## tetragonal MgLaPtGe₂ (I4̄m2), neutral lanthanum on the magnesium site (La_Mg), 25 atoms/cell
r²SCAN results
average displacement of first-nearest-neighbor atoms away from the defect site: 0.214 Å
maximum host-atom displacement: 0.237 Å

## YScSn (P4/nmm), neutral Sc vacancy, 24-atom cell
r²SCAN results
average displacement of first-nearest-neighbor atoms away from the defect site: -0.099 Å
maximum host-atom displacement: 0.253 Å

## tetragonal MgTi₂Rh₃ (P4/mmm), neutral magnesium vacancy (V_Mg), 24 atoms/cell
r²SCAN results
average displacement of first-nearest-neighbor atoms away from the defect site: -0.016 Å
maximum host-atom displacement: 0.083 Å

## trigonal InGa₃Te₂Se₂ (P3m1), neutral indium on the selenium site (In_Se) (site 3 of 4), 48 atoms/cell
r2SCAN+D3(BJ) results
average displacement of first-nearest-neighbor atoms away from the defect site: 0.174 Å
maximum host-atom displacement: 0.221 Å

## Hg3S2Se (Cm), neutral Se vacancy, 36-atom cell
r²SCAN results
average displacement of first-nearest-neighbor atoms away from the defect site: -0.125 Å
maximum host-atom displacement: 0.938 Å

## orthorhombic YbCuPbSe₃ (Cmcm), neutral lead on the ytterbium site (Pb_Yb), 36 atoms/cell
r²SCAN results
average displacement of first-nearest-neighbor atoms away from the defect site: 0.118 Å
maximum host-atom displacement: 0.138 Å

## monoclinic MgCd₂Zn₄S₇ (Cm), neutral cadmium vacancy (V_Cd) (site 1 of 2), 28 atoms/cell
r²SCAN results
average displacement of first-nearest-neighbor atoms away from the defect site: -0.105 Å
maximum host-atom displacement: 0.151 Å

## tetragonal ScTi₂Ga₄ (I4/mmm), neutral scandium on the gallium site (Sc_Ga), 28 atoms/cell
r²SCAN results
average displacement of first-nearest-neighbor atoms away from the defect site: 0.051 Å
maximum host-atom displacement: 0.215 Å

## FeB-type YCu (Pnma), neutral Cu vacancy, 32-atom cell
r²SCAN results
average displacement of first-nearest-neighbor atoms away from the defect site: 0.006 Å
maximum host-atom displacement: 0.090 Å

## In3GaAs3Sb (Pmm2), neutral Sb vacancy, 32-atom cell
r²SCAN results
average displacement of first-nearest-neighbor atoms away from the defect site: -0.311 Å
maximum host-atom displacement: 0.659 Å

## trigonal Zr₃Mn₈Ga (P3m1), neutral zirconium vacancy (V_Zr) (next to 1 Ga, 12 Mn and 3 Zr), 36 atoms/cell
GGA-PBEsol results
average displacement of first-nearest-neighbor atoms away from the defect site: -0.045 Å
maximum host-atom displacement: 0.294 Å

## ZrPtSe2Te2 (P-3m1), neutral Se vacancy, 24-atom cell
r2SCAN+D3(BJ) results
average displacement of first-nearest-neighbor atoms away from the defect site: 0.350 Å
maximum host-atom displacement: 0.426 Å

## monoclinic CsMgAgSe₂ (C2/m), neutral silver on the magnesium site (Ag_Mg), 30 atoms/cell
r²SCAN results
average displacement of first-nearest-neighbor atoms away from the defect site: 0.085 Å
maximum host-atom displacement: 0.188 Å

## orthorhombic KSrBrI₂ (Cmcm), neutral potassium on the strontium site (K_Sr), 30 atoms/cell
r²SCAN results
average displacement of first-nearest-neighbor atoms away from the defect site: 0.204 Å
maximum host-atom displacement: 0.246 Å

## orthorhombic Al₂BAs₃ (Imm2), neutral arsenic vacancy (V_As) (next to 1 B), 30 atoms/cell
r²SCAN results
remark: doubtful: the result may have an error that comes from the set-up or the analysis
average displacement of first-nearest-neighbor atoms away from the defect site: 0.451 Å

## Ta2WV3C6 (C2/m), neutral Ta-on-V antisite (site 2 of 2), 24-atom cell
r²SCAN results
average displacement of first-nearest-neighbor atoms away from the defect site: 0.042 Å
maximum host-atom displacement: 0.127 Å